AgZn₂OH₃ in P4/mmm, tetragonal / PBEsol / density: 5.574 g/cm³ / average nearest-neighbor distance: 1.979 angstrom / unit cell dimension a: 3.957 angstrom / c-axis lattice parameter: 4.901 angstrom / mean distance d_avg of the 4 nearest atoms from the Zn site: 1.979 angstrom
GaAl₂PAs₂ in P3m1, trigonal, uniaxially strained by -1% along [0001] / GFN1-xTB (tight binding) / cell volume per atom: 22 Å³ per atom
ordered W₀.₅Mo₀.₅ in Pmm2, orthorhombic, uniaxially strained by -1.2% along [010] / PBEsol / density of electronic states g(E) within roughly 0.2 eV on either side of the Fermi level: 0.546 states/eV per atom / axial stress under uniaxial loading (tensile positive): -4.066 GPa
2H-WS2 in P63/mmc / rVV10 / density: 7.372 g/cm³ / average nearest-neighbor distance: 2.443 angstrom / unit cell dimension a: 3.217 angstrom / c-axis lattice parameter: 12.46 angstrom / mean distance d_avg of the 3 nearest atoms from the S site: 2.443 angstrom [measured: density = 7.7325 g/cm³ (tungstenite, X-ray), a = 3.155, c = 12.35 Å (hexagonal)]
TaCo₂Al in P4/mmm, tetragonal / LDA / density of electronic states g(E) within roughly 0.2 eV on either side of the Fermi level: 0.749 states/eV per atom / average Fermi velocity: 3.629 10⁵ m/s
Fe in Fm-3m, cubic / PBEsol (remark: doubtful) / density: 9.399 g/cm³ / average nearest-neighbor distance: 2.407 angstrom / unit cell dimension a: 3.405 angstrom / mean distance d_avg of the 12 nearest atoms from the Fe site: 2.407 angstrom [measured: a = 3.59 Å (γ, fcc); Fe (cubic): density = 7.86 g/cm³ (293 K)]
Ba3Al2Sn2 in Immm, +2.4% biaxial strain in the (001) plane / MS2 / density of electronic states g(E) within roughly 0.2 eV on either side of the Fermi level: 0.337 states/eV per atom
Ti₃MoSi₃Ge in Pm, monoclinic, uniaxially strained by -3% along [100], zero transverse strain / PET-MAD-S 1.6 (machine-learned potential) / elastic strain energy: 5.837 meV atom⁻¹ / axial stress under uniaxial loading (tensile positive): -4.481 GPa